Calculated properties

We ran r2SCAN+rVV10 on the 237Np Mössbauer spectrum of YNpCl6 (C2) and found that its Np IS vs. NpAl2 is 29 mm/s.
We ran r2SCAN+rVV10 on the 237Np Mössbauer spectrum of Tl3Y2NpS6 (C2/m) and found that its Np IS vs. NpAl2 is 20 mm/s.
When the 237Np Mössbauer spectrum of Ac2PaNpN6 (P21/c) is calculated with r²SCAN, the Np IS vs. NpAl2 is -72 mm/s.
We ran r²SCAN on the 237Np Mössbauer spectrum of YNiNpO6 (P-31c) and found that its Np IS vs. NpAl2 is -82 mm/s.
When the 237Np Mössbauer spectrum of Rb2BaNpO5 (Immm) is calculated with r²SCAN, the Np IS vs. NpAl2 is -62 mm/s.
We ran r²SCAN on the 237Np Mössbauer spectrum of Cs3NpBr6 (P21/c) and found that its Np IS vs. NpAl2 is 29 mm/s.
We ran r²SCAN on the 237Np Mössbauer spectrum of NaAgNpBr6 (P-31c) and found that its Np IS vs. NpAl2 is -1 mm/s.
We ran r²SCAN on the 237Np Mössbauer spectrum of Ra2Cu2NpS5 (C2/m) and found that its Np IS vs. NpAl2 is 3 mm/s.
We ran r²SCAN on the 237Np Mössbauer spectrum of Na2NpVO6 (C2/m) and found that its Np IS vs. NpAl2 is -61 mm/s.
When the 237Np Mössbauer spectrum of Np(HPO3)2 (C2/m) is calculated with r2SCAN+rVV10, the Np IS vs. NpAl2 is -7 mm/s.
We ran r2SCAN+rVV10 on the 237Np Mössbauer spectrum of K2NpI6 (R-3) and found that its Np IS vs. NpAl2 is 1 mm/s.
When the 237Np Mössbauer spectrum of Na3Y3NpS8 (R-3m) is calculated with r²SCAN, the Np IS vs. NpAl2 is -4 mm/s.
When the 237Np Mössbauer spectrum of NpHAt2 (R3m) is calculated with r2SCAN+rVV10, the Np IS vs. NpAl2 is 29 mm/s.
When the 237Np Mössbauer spectrum of Sr2InNpS6 (P21/c) is calculated with r2SCAN+rVV10, the Np IS vs. NpAl2 is -21 mm/s.
When the 237Np Mössbauer spectrum of KAgNpBr6 (P-31c) is calculated with r²SCAN, the Np IS vs. NpAl2 is -2 mm/s.
When the 237Np Mössbauer spectrum of RbPbNpO6 (Imma) is calculated with r²SCAN, the Np IS vs. NpAl2 is -82 mm/s, the e²qQ for Np is -75.75 mm/s, the V_zz at the Np nucleus is -38.7 ×10²¹ V/m² and the η_Q(Np) is 0.18.
We ran r2SCAN+rVV10 on the 237Np Mössbauer spectrum of Tl3Np3ZrS8 (R-3m) and found that its Np IS vs. NpAl2 is 19 mm/s.
We ran r²SCAN on the 237Np Mössbauer spectrum of InNpO4(OH)2 (P-1) and found that its Np IS vs. NpAl2 is -79 mm/s, its e²qQ for Np is -119.36 mm/s, its V_zz at the Np nucleus is -61.0 ×10²¹ V/m² and its η_Q(Np) is 0.37.
We ran r²SCAN on the 237Np Mössbauer spectrum of LiPaNpO6 (P-31c) and found that its Np IS vs. NpAl2 is -62 mm/s.
When the 237Np Mössbauer spectrum of Ac3NpN4 (Pmn21) is calculated with r²SCAN, the Np IS vs. NpAl2 is -10 mm/s.
When the 237Np Mössbauer spectrum of RbNpVO6 (C2) is calculated with r²SCAN, the Np IS vs. NpAl2 is -47 mm/s.
When the 237Np Mössbauer spectrum of Tl2NpTa3O12 (R-3m) is calculated with r²SCAN, the Np IS vs. NpAl2 is -83 mm/s, the e²qQ for Np is -8.60 mm/s, the V_zz at the Np nucleus is -4.40 ×10²¹ V/m² and the η_Q(Np) is 0.00.
When the 237Np Mössbauer spectrum of Bi2NpO6 (Pnnm) is calculated with r²SCAN, the Np IS vs. NpAl2 is -57 mm/s.
We ran r²SCAN on the 237Np Mössbauer spectrum of BaCoNpO6 (P312) and found that its Np IS vs. NpAl2 is -80 mm/s.
We ran r²SCAN on the 237Np Mössbauer spectrum of Li2NpSnCl8 (P-1) and found that its Np IS vs. NpAl2 is -4 mm/s.
We ran r²SCAN on the 237Np Mössbauer spectrum of K3NpMo2O10 (P-1) and found that its Np IS vs. NpAl2 is -22 mm/s.
When the 237Np Mössbauer spectrum of CdIn2NpCl8 (P2/m) is calculated with r²SCAN, the Np IS vs. NpAl2 is -3 mm/s.
We ran r²SCAN on the 237Np Mössbauer spectrum of BaNp2N4 (Fd-3m) and found that its Np IS vs. NpAl2 is -26 mm/s.
When the 237Np Mössbauer spectrum of Rb2InNpCl6 (P21/c) is calculated with r²SCAN, the Np IS vs. NpAl2 is 29 mm/s.
We ran r²SCAN on the 237Np Mössbauer spectrum of Ag2PbNpBr8 (P-1) and found that its Np IS vs. NpAl2 is -1 mm/s.
When the 237Np Mössbauer spectrum of CsNiNpSe3 (P21/m) is calculated with r2SCAN+rVV10, the Np IS vs. NpAl2 is 11 mm/s.
We ran r²SCAN on the 237Np Mössbauer spectrum of Tl2NpCl6 (P21/c) and found that its Np IS vs. NpAl2 is -5 mm/s.